Computed values

Within HSE06 hybrid DFT, rhombohedral CuHfNS (space group R-3m) is found to have a calculated E<sub>g</sub> of 1.86 eV.